{"compound": "bare Cu(111) versus amorphous TiO2 with 4.1 OH per nm²", "system": "initial uptake of HfCl4 after the inhibitor butylphosphonic acid (100 Pa; a layer with a one-molecule gap in each cell wherever it stays), precursor at 10 Pa", "method": "transition-state theory on r²SCAN+rVV10 (no better than guessing on published processes)", "remark": "this method missed its lab check on sticking probabilities; first steps on ideal surfaces, not a film's selectivity; one patch of a glass that a learned potential made; this approach missed its lab check on selectivity; uptake on Cu(111) is rough; uptake on TiO2 may be too high", "lg of the substrate-to-substrate uptake rate ratio, Cu(111) divided by TiO₂, T = 150 °C": -9.8, "lg of the substrate-to-substrate uptake rate ratio, Cu(111) divided by TiO₂, T = 250 °C": -8.8, "lg of the substrate-to-substrate uptake rate ratio, Cu(111) divided by TiO₂, T = 350 °C": -8.1}